Relaxed structures from a DFT study of interstitial Be at the threading mixed (a+c) dislocation in GaN (P63mc)

They can include metastable forms and reference structures, such as a clean host or a free molecule. Learned potentials proposed many of the starting structures, and made any amorphous part.

The defect in the dipole's cell (BeGa336N336, charge -2), relaxed in r2SCAN:
673
Lattice="19.2073 -19.3712 2.4399 18.9034 19.3712 -3.2153 0 0 10.3674" pbc="T T T"
N 21.729 9.209 -1.754
N 17.02 11.982 -1.798
N 23.367 11.985 -1.758
N 20.214 11.976 -1.704
Ga 13.718 10.152 -1.564
N 15.781 14.825 -1.571
N 18.867 14.766 -1.552
N 21.997 14.755 -1.575
Ga 28.049 7.436 -1.498
Ga 26.462 10.152 -1.353
N 20.691 17.541 -1.346
N 17.533 17.585 -1.291
Ga 24.923 7.412 -1.196
Ga 16.919 10.118 -1.24
Ga 23.316 10.149 -1.155
Ga 24.962 12.908 -1.153
Ga 15.429 12.962 -1.204
Ga 26.628 4.699 -1.138
Ga 18.557 7.351 -1.131
Ga 21.767 7.383 -1.078
Ga 20.134 10.129 -1.114
Ga 18.623 12.901 -1.05
Ga 23.512 4.642 -0.955
Ga 21.809 12.902 -1.038
Ga 20.335 4.613 -0.925
Ga 28.596 2.056 -0.83
Ga 17.33 15.7 -0.807
Ga 20.451 15.674 -0.849
Ga 22.288 1.865 -0.671
Ga 25.445 1.908 -0.745
Ga 32.211 1.243 -0.566
Ga 19.13 1.829 -0.648
Ga 19.144 18.462 -0.608
Ga 35.382 1.005 -0.526
N 7.086 4.627 -0.276
N 32.577 4.78 -0.336
Ga 12.854 0.543 -0.129
Ga 34.175 3.778 -0.068
N 10.364 4.57 -0.115
N 8.848 7.358 -0.089
Ga 9.897 0.843 0.043
N 10.486 10.113 0.027
Ga 3.596 0.921 0.101
Ga 6.755 0.913 0.066
N 12.126 7.306 0.205
Ga 16.778 -3.797 0.305
Ga 5.455 3.692 0.283
Ga 8.666 3.665 0.337
N 29.565 4.78 0.28
N 13.739 4.402 0.411
Ga 7.204 6.455 0.444
N 27.989 7.458 0.442
N 13.75 10.137 0.41
Ga 11.938 3.58 0.559
Ga 10.431 6.413 0.627
N 15.343 7.275 0.594
N 26.418 10.175 0.591
Ga 31.445 -6.421 0.746
N 12.207 -4.779 0.735
Ga 31.199 4.053 0.749
N 16.937 10.123 0.727
Ga 15.394 -6.59 0.834
N 26.604 4.675 0.805
N 18.575 7.332 0.833
N 24.902 7.409 0.751
Ga 12.083 9.204 0.833
N 20.134 10.132 0.843
N 23.295 10.16 0.796
N 24.916 12.941 0.796
N 15.401 12.975 0.758
N 10.651 -7.446 0.9
N 17.126 4.506 0.919
Ga 29.613 6.584 0.899
N 21.769 7.372 0.876
N 18.608 12.919 0.911
N 21.779 12.926 0.916
N 31.947 -4.476 0.974
N 20.359 4.583 1.035
N 23.523 4.619 0.996
Ga 13.681 6.297 1.015
Ga 13.845 -9.277 1.085
N 28.648 1.979 1.125
Ga 28.027 9.259 1.076
Ga 13.707 12.037 1.072
N 17.257 15.737 1.145
N 20.401 15.711 1.105
Ga 13.846 -4.061 1.191
N 33.604 -1.618 1.209
N 25.479 1.87 1.214
Ga 15.286 9.175 1.2
N 7.569 -7.397 1.259
Ga 12.281 -6.59 1.346
N 9.246 -4.674 1.287
N 16 1.647 1.337
N 19.153 1.785 1.311
N 22.314 1.836 1.285
Ga 26.511 6.515 1.316
N 19.104 18.506 1.344
N 30.34 -0.599 1.396
N 35.395 1.054 1.429
N 32.24 1.319 1.374
Ga 28.207 3.808 1.398
Ga 16.956 6.404 1.405
Ga 18.518 9.204 1.43
Ga 24.891 9.237 1.358
Ga 16.944 11.994 1.42
Ga 10.699 -9.25 1.515
N 6.2 -4.616 1.531
N 24.201 -0.923 1.548
N 27.338 -0.86 1.491
Ga 20.193 6.452 1.55
Ga 23.377 6.473 1.518
Ga 21.728 9.22 1.477
Ga 20.179 11.974 1.524
Ga 23.361 11.983 1.477
N 11.212 -1.99 1.571
N 21.049 -0.96 1.615
Ga 15.582 3.526 1.564
Ga 33.504 -3.533 1.651
N 8.084 -1.854 1.708
N 14.756 -1.364 1.695
N 17.882 -1.05 1.7
Ga 18.801 3.658 1.728
Ga 21.993 3.697 1.745
Ga 25.139 3.723 1.655
Ga 18.788 14.744 1.687
Ga 21.957 14.742 1.659
Ga 15.527 14.842 1.665
Ga 9.178 -6.512 1.8
N 26.129 -3.682 1.828
N 29.332 -3.617 1.788
N 4.938 -1.833 1.807
N 12.833 0.571 1.801
Ga 10.845 -3.826 1.864
N 22.967 -3.711 1.867
Ga 35.219 -0.823 1.925
Ga 27.141 1.01 1.921
N 34.148 3.863 1.866
Ga 17.488 17.547 1.929
Ga 20.651 17.517 1.882
N 19.836 -3.747 1.983
Ga 32.153 -0.635 1.98
N 6.779 0.938 2.021
N 9.91 0.881 1.994
Ga 20.79 0.913 2.041
Ga 23.953 0.945 1.986
Ga 30.344 1.367 2.003
N 23.081 -14.73 2.144
N 21.595 -6.493 2.145
N 24.777 -6.476 2.084
Ga 17.656 0.839 2.083
N 3.622 0.944 2.056
N 19.917 -14.717 2.229
N 24.821 -11.984 2.238
N 23.251 -9.238 2.226
N 28.018 -6.459 2.175
N 16.752 -3.88 2.24
Ga 7.796 -3.712 2.163
Ga 29.015 -1.745 2.166
Ga 14.654 0.584 2.24
Ga 33.852 2.005 2.193
N 5.478 3.714 2.24
N 21.628 -11.985 2.273
N 20.081 -9.252 2.349
N 26.462 -9.23 2.261
Ga 4.682 -3.693 2.304
Ga 22.684 -1.842 2.315
Ga 25.844 -1.805 2.254
N 8.695 3.697 2.3
N 16.793 -14.658 2.429
N 18.457 -6.54 2.356
Ga 19.532 -1.881 2.404
Ga 12.881 -1.394 2.406
Ga 9.723 -1.001 2.401
N 7.221 6.47 2.404
N 18.474 -11.972 2.45
Ga 16.381 -2.033 2.52
Ga 6.551 -0.93 2.485
N 11.968 3.6 2.515
Ga 19.642 -18.442 2.604
N 16.932 -9.259 2.625
N 31.306 -6.599 2.634
Ga 21.451 -4.627 2.638
Ga 24.598 -4.597 2.563
Ga 27.807 -4.538 2.558
Ga 3.392 -0.92 2.55
N 31.082 3.779 2.564
N 10.464 6.427 2.594
Ga 11.571 1.708 2.718
Ga 5.233 1.849 2.744
Ga 8.401 1.82 2.741
Ga 21.49 -15.683 2.763
N 15.338 -11.939 2.778
Ga 23.214 -7.38 2.79
Ga 26.413 -7.346 2.803
N 15.333 -6.562 2.773
Ga 18.367 -4.686 2.836
Ga 31.034 -4.562 2.769
Ga 2.071 1.85 2.79
N 29.548 6.533 2.837
N 12.11 9.198 2.809
Ga 18.355 -15.667 2.892
Ga 23.222 -12.912 2.857
Ga 21.688 -10.158 2.925
Ga 24.859 -10.136 2.877
Ga 20.073 -7.415 2.928
Ga 7.104 4.608 2.949
Ga 32.684 4.686 2.91
Ga 20.066 -12.919 2.962
Ga 28.059 -10.151 2.989
N 13.786 -9.245 3.025
N 13.725 -3.778 3.008
N 13.74 6.304 2.993
N 27.976 9.234 3.017
N 13.71 12.101 3.037
Ga 18.547 -10.168 3.124
Ga 29.627 -7.375 3.06
Ga 10.368 4.539 3.099
Ga 8.838 7.365 3.134
Ga 16.94 -12.89 3.208
N 12.207 -11.903 3.221
Ga 16.961 -7.444 3.233
N 15.307 9.19 3.174
N 12.217 -6.531 3.286
Ga 15.312 -4.725 3.327
N 28.107 3.726 3.336
N 26.454 6.476 3.26
N 24.862 9.223 3.304
Ga 10.45 10.167 3.262
N 16.98 6.39 3.371
Ga 12.082 7.316 3.414
N 18.531 9.205 3.392
N 21.721 9.213 3.431
N 16.967 12.019 3.389
N 23.358 11.988 3.427
Ga 15.413 -10.149 3.463
N 10.642 -9.214 3.456
N 33.35 -3.445 3.521
N 15.538 3.527 3.51
Ga 29.706 4.73 3.525
N 20.182 6.431 3.507
N 23.342 6.445 3.468
N 20.192 11.986 3.482
Ga 13.834 -12.812 3.625
N 25.069 3.677 3.602
Ga 13.767 4.435 3.643
Ga 13.661 10.214 3.614
N 18.797 14.775 3.643
N 21.971 14.759 3.611
N 15.531 14.91 3.647
Ga 13.84 -7.452 3.68
N 9.116 -6.468 3.743
N 18.762 3.627 3.687
N 21.941 3.658 3.699
Ga 28.048 7.435 3.686
N 10.746 -3.74 3.798
Ga 15.296 7.316 3.803
Ga 26.46 10.152 3.831
N 20.679 17.541 3.837
Ga 12.268 -10.119 3.887
N 35.177 -0.782 3.867
N 32.141 -0.612 3.915
N 23.882 0.899 3.941
N 27.066 0.97 3.877
N 30.286 1.289 3.939
Ga 16.893 10.142 3.939
N 17.516 17.59 3.885
Ga 12.357 -4.733 3.982
N 17.606 0.795 4.032
N 20.731 0.865 3.994
Ga 26.628 4.697 4.045
Ga 24.921 7.412 3.988
Ga 23.312 10.151 4.029
Ga 24.956 12.908 4.032
Ga 15.346 13.01 3.961
Ga 10.716 -7.427 4.145
N 7.727 -3.661 4.108
N 28.929 -1.766 4.129
N 33.851 2.082 4.141
Ga 17.08 4.568 4.13
Ga 18.549 7.361 4.051
Ga 21.763 7.386 4.106
Ga 20.124 10.135 4.069
Ga 18.593 12.907 4.138
Ga 21.796 12.904 4.146
N 25.768 -1.848 4.208
N 14.615 0.553 4.173
Ga 23.512 4.641 4.228
N 4.626 -3.651 4.254
N 22.616 -1.891 4.268
N 12.826 -1.321 4.341
Ga 20.332 4.617 4.258
Ga 17.211 15.712 4.335
Ga 20.412 15.676 4.332
N 19.471 -1.937 4.358
Ga 33.531 -1.784 4.437
N 6.494 -0.882 4.44
N 9.664 -0.949 4.359
Ga 25.447 1.902 4.437
Ga 28.599 2.046 4.354
Ga 7.591 -7.398 4.5
Ga 9.273 -4.698 4.532
N 24.513 -4.642 4.516
N 27.664 -4.593 4.513
N 16.374 -2.114 4.469
N 3.343 -0.877 4.503
Ga 19.128 1.831 4.535
Ga 22.286 1.866 4.512
N 19.665 -18.41 4.56
N 21.374 -4.674 4.587
N 30.748 -4.619 4.631
Ga 30.331 -0.607 4.644
Ga 32.209 1.218 4.613
Ga 15.979 1.729 4.558
Ga 19.13 18.458 4.574
N 21.506 -15.661 4.715
N 23.169 -7.407 4.744
Ga 27.32 -0.829 4.71
Ga 35.366 0.984 4.653
N 11.508 1.791 4.675
N 2.027 1.892 4.743
N 5.192 1.89 4.698
N 8.362 1.868 4.696
N 18.358 -15.633 4.839
N 23.225 -12.901 4.811
N 24.85 -10.144 4.834
N 26.374 -7.38 4.764
N 18.276 -4.747 4.78
Ga 6.186 -4.63 4.769
Ga 11.159 -2.074 4.806
Ga 21.027 -0.922 4.842
Ga 24.18 -0.891 4.777
N 32.579 4.78 4.847
N 20.054 -12.904 4.91
N 21.662 -10.162 4.875
N 20.014 -7.441 4.875
Ga 8.05 -1.885 4.936
Ga 14.729 -1.279 4.934
Ga 17.864 -0.988 4.922
N 7.088 4.634 4.91
N 28.07 -10.156 4.955
N 29.601 -7.391 5.011
Ga 29.256 -3.581 5.033
Ga 4.904 -1.854 5.037
N 16.91 -12.867 5.149
N 18.505 -10.17 5.068
Ga 22.937 -3.681 5.098
Ga 26.082 -3.648 5.053
Ga 12.853 0.545 5.055
Ga 34.173 3.77 5.114
N 10.365 4.578 5.071
N 8.856 7.38 5.101
N 16.885 -7.477 5.175
Ga 19.821 -3.708 5.217
Ga 9.896 0.845 5.227
N 10.499 10.18 5.235
Ga 18.123 -17.493 5.324
Ga 24.757 -6.443 5.31
N 15.186 -4.818 5.264
Ga 3.595 0.921 5.285
Ga 6.754 0.914 5.25
Ga 23.114 -14.755 5.374
N 15.355 -10.164 5.404
Ga 21.594 -6.467 5.378
Ga 27.962 -6.39 5.38
N 12.125 7.329 5.389
Ga 19.965 -14.754 5.465
Ga 21.658 -11.995 5.508
Ga 24.832 -11.987 5.465
Ga 23.258 -9.224 5.457
Ga 26.451 -9.207 5.482
Ga 16.773 -3.797 5.489
Ga 5.456 3.695 5.467
Ga 8.668 3.669 5.522
N 29.566 4.783 5.462
N 13.77 -12.84 5.563
Ga 20.108 -9.245 5.586
N 13.762 -7.488 5.62
Ga 18.479 -6.512 5.597
Ga 31.17 -6.247 5.629
N 13.736 4.413 5.593
Ga 7.21 6.466 5.629
N 27.989 7.459 5.626
N 13.72 10.217 5.587
Ga 16.863 -14.714 5.671
Ga 18.525 -11.993 5.69
Ga 11.938 3.586 5.744
N 12.205 -10.145 5.826
Ga 10.435 6.425 5.811
N 15.331 7.301 5.775
N 26.417 10.175 5.775
Ga 16.98 -9.271 5.867
N 12.204 -4.779 5.92
Ga 31.201 4.057 5.929
N 24.9 7.41 5.934
N 16.929 10.138 5.905
N 15.407 13.024 5.935
Ga 15.405 -11.976 6.019
Ga 15.391 -6.591 6.019
N 26.601 4.68 5.987
N 18.57 7.338 6.014
Ga 12.083 9.231 6.019
N 20.13 10.135 6.026
N 23.293 10.161 5.979
N 24.915 12.941 5.98
N 10.648 -7.446 6.084
N 17.121 4.515 6.101
Ga 29.614 6.586 6.083
N 21.766 7.374 6.06
N 18.602 12.925 6.099
N 21.777 12.926 6.1
N 20.356 4.586 6.218
N 23.52 4.622 6.179
Ga 13.679 6.308 6.198
Ga 13.676 12.136 6.201
Ga 13.844 -9.278 6.269
N 28.643 1.991 6.308
Ga 28.027 9.26 6.259
N 20.403 15.716 6.284
N 17.266 15.764 6.29
N 7.564 -7.397 6.443
Ga 13.843 -4.062 6.375
N 33.569 -1.652 6.412
N 25.47 1.878 6.394
Ga 15.273 9.207 6.375
Ga 12.276 -11.944 6.464
Ga 12.279 -6.591 6.53
N 9.241 -4.674 6.472
N 15.999 1.65 6.52
N 19.151 1.788 6.494
N 22.31 1.838 6.468
Ga 26.51 6.518 6.499
Ga 24.889 9.239 6.541
N 19.111 18.51 6.528
N 30.32 -0.571 6.577
N 35.386 1.057 6.609
N 32.235 1.336 6.552
Ga 28.206 3.818 6.579
Ga 16.951 6.414 6.586
Ga 18.513 9.209 6.612
Ga 16.937 11.998 6.602
Ga 10.697 -9.251 6.699
N 6.19 -4.615 6.716
N 24.191 -0.918 6.731
N 27.311 -0.836 6.658
Ga 20.19 6.454 6.733
Ga 23.375 6.475 6.701
Ga 21.725 9.222 6.66
Ga 20.177 11.976 6.707
Ga 23.36 11.984 6.66
N 11.211 -1.99 6.755
N 21.044 -0.959 6.798
Ga 15.585 3.528 6.75
Ga 25.135 3.729 6.838
Ga 21.958 14.743 6.84
N 8.081 -1.854 6.892
N 14.755 -1.363 6.879
N 17.88 -1.05 6.884
Ga 18.8 3.661 6.911
Ga 21.991 3.699 6.929
Ga 15.634 14.843 6.857
Ga 18.793 14.755 6.857
Ga 9.175 -6.512 6.984
Ga 10.841 -3.826 7.048
N 26.092 -3.67 7.014
N 29.177 -3.534 6.968
Ga 33.125 -3.486 6.99
N 4.932 -1.834 6.991
N 12.832 0.572 6.985
N 34.148 3.865 7.049
N 22.953 -3.709 7.052
Ga 35.199 -0.828 7.073
Ga 32.135 -0.613 7.145
Ga 27.129 1.028 7.099
Ga 20.658 17.518 7.065
Ga 17.504 17.556 7.115
N 19.83 -3.746 7.167
N 3.62 0.944 7.24
N 6.778 0.939 7.204
N 9.909 0.882 7.177
Ga 20.787 0.915 7.224
Ga 23.948 0.95 7.17
Ga 30.343 1.395 7.185
N 18.081 -17.442 7.275
N 23.081 -14.729 7.328
N 21.591 -6.493 7.33
N 24.769 -6.472 7.27
Ga 7.79 -3.712 7.346
Ga 17.655 0.84 7.266
N 19.915 -14.719 7.413
N 24.823 -11.981 7.423
N 23.25 -9.238 7.411
N 26.463 -9.221 7.445
N 27.989 -6.423 7.354
N 16.75 -3.88 7.424
Ga 25.831 -1.793 7.439
Ga 28.969 -1.658 7.366
Ga 14.653 0.585 7.424
Ga 33.85 2.008 7.376
N 5.48 3.717 7.424
N 21.628 -11.986 7.458
N 20.081 -9.254 7.533
N 18.456 -6.54 7.54
Ga 4.667 -3.693 7.487
Ga 22.678 -1.839 7.499
N 8.696 3.699 7.484
N 16.79 -14.661 7.613
N 18.474 -11.974 7.635
Ga 19.529 -1.88 7.588
Ga 12.88 -1.393 7.589
Ga 9.721 -1.001 7.584
N 7.231 6.483 7.588
N 31.227 -6.277 7.665
Ga 30.886 -4.224 7.691
Ga 16.38 -2.033 7.704
Ga 3.384 -0.922 7.733
Ga 6.547 -0.93 7.668
N 11.968 3.6 7.7
N 31.081 3.782 7.744
Ga 19.637 -18.446 7.788
N 16.932 -9.26 7.809
Ga 21.444 -4.627 7.823
Ga 24.579 -4.595 7.751
Ga 27.742 -4.527 7.759
N 10.47 6.432 7.777
Ga 21.489 -15.684 7.947
Ga 11.57 1.708 7.901
Ga 8.4 1.822 7.924
Ga 5.232 1.851 7.927
Ga 23.224 -12.911 8.041
N 15.338 -11.939 7.961
Ga 23.212 -7.38 7.975
Ga 26.411 -7.34 7.988
N 15.333 -6.562 7.957
Ga 18.364 -4.686 8.02
Ga 2.068 1.849 7.973
N 29.55 6.534 8.021
N 12.137 9.197 7.993
Ga 18.351 -15.672 8.075
Ga 20.065 -12.921 8.146
Ga 21.688 -10.159 8.109
Ga 24.863 -10.133 8.061
Ga 20.071 -7.416 8.112
Ga 7.108 4.615 8.131
Ga 32.683 4.687 8.093
Ga 28.072 -10.117 8.177
N 13.786 -9.245 8.209
Ga 29.668 -7.259 8.194
N 13.724 -3.778 8.192
N 13.745 6.299 8.177
N 27.978 9.234 8.2
N 13.848 12.007 8.187
Ga 18.547 -10.169 8.308
Ga 10.368 4.541 8.283
Ga 8.852 7.384 8.315
N 15.346 9.154 8.347
Ga 16.94 -12.893 8.392
N 12.208 -11.903 8.404
Ga 16.96 -7.445 8.417
N 26.455 6.478 8.443
Ga 10.497 10.207 8.433
N 12.216 -6.532 8.469
Ga 15.311 -4.725 8.511
N 28.108 3.734 8.517
N 24.866 9.223 8.487
Ga 15.413 -10.15 8.647
N 10.642 -9.214 8.64
N 16.991 6.377 8.553
Ga 12.086 7.312 8.599
N 18.549 9.19 8.574
N 15.541 3.524 8.695
Ga 29.707 4.733 8.71
N 20.189 6.425 8.69
N 23.345 6.444 8.652
Ga 13.835 -12.812 8.809
N 25.069 3.681 8.785
Ga 13.768 4.43 8.826
Ga 13.839 -7.453 8.864
N 9.116 -6.469 8.927
N 18.766 3.623 8.87
N 21.944 3.656 8.883
N 10.746 -3.741 8.982
N 33.333 -3.432 9.015
N 35.214 -0.754 9.025
Ga 15.311 7.295 8.988
Ga 12.269 -10.119 9.071
N 32.147 -0.582 9.083
N 23.884 0.899 9.126
N 27.062 0.986 9.058
N 30.294 1.32 9.127
Ga 12.357 -4.733 9.165
N 17.608 0.794 9.216
N 20.733 0.864 9.178
Ga 10.716 -7.427 9.328
N 7.727 -3.661 9.291
N 28.918 -1.688 9.31
N 33.859 2.089 9.328
Ga 17.086 4.561 9.315
N 4.626 -3.651 9.436
N 25.782 -1.844 9.394
N 14.616 0.552 9.357
N 19.476 -1.937 9.542
N 22.623 -1.892 9.453
N 12.827 -1.323 9.524
N 9.664 -0.95 9.543
N 6.495 -0.883 9.623
N 19.66 -18.413 9.744
Ga 7.591 -7.397 9.684
Ga 9.273 -4.699 9.716
N 24.561 -4.633 9.706
N 27.786 -4.564 9.719
N 16.376 -2.115 9.653
Ga 33.602 -1.639 9.651
N 3.346 -0.877 9.686
Ga 15.98 1.726 9.743
N 21.392 -4.672 9.773
Ga 30.336 -0.568 9.831
N 21.506 -15.66 9.899
N 23.19 -7.399 9.929
Be 31.968 -3.905 9.853
Ga 27.316 -0.804 9.91
N 11.509 1.788 9.858
N 2.03 1.893 9.926
N 5.193 1.889 9.881
N 8.363 1.865 9.879
N 18.357 -15.633 10.022
N 23.23 -12.897 9.995
N 24.866 -10.133 10.018
N 26.428 -7.358 9.953
N 18.284 -4.746 9.964
Ga 6.187 -4.63 9.952
Ga 11.16 -2.075 9.99
Ga 21.033 -0.924 10.027
Ga 24.187 -0.893 9.963
N 20.056 -12.903 10.094
N 21.669 -10.159 10.059
N 28.104 -10.116 10.141
N 20.023 -7.438 10.059
Ga 29.439 -3.536 10.119
Ga 8.051 -1.886 10.119
Ga 14.73 -1.28 10.117
Ga 17.867 -0.989 10.106
N 29.769 -7.262 10.193
Ga 26.145 -3.64 10.244
Ga 4.906 -1.855 10.22
N 16.911 -12.866 10.332
N 18.509 -10.169 10.251
Ga 22.962 -3.681 10.282
N 16.889 -7.476 10.359
N 15.19 -4.817 10.447
Ga 19.831 -3.709 10.401
Ga 18.118 -17.495 10.503
Ga 24.786 -6.438 10.494
Ga 19.965 -14.754 10.648
Ga 23.115 -14.753 10.558
Ga 24.838 -11.98 10.649
N 15.357 -10.163 10.587
Ga 23.267 -9.22 10.641
Ga 21.606 -6.466 10.561
Ga 28.036 -6.373 10.581
N 13.771 -12.839 10.747
Ga 21.661 -11.993 10.691
Ga 26.468 -9.193 10.67
Ga 20.113 -9.243 10.769
N 13.764 -7.487 10.803
Ga 18.484 -6.512 10.781
Ga 16.863 -14.713 10.853
Ga 18.527 -11.992 10.873
N 12.207 -10.144 11.01
Ga 16.983 -9.27 11.051
Ga 15.406 -11.975 11.203
Ga 12.277 -11.943 11.647
N 18.089 -17.435 12.457
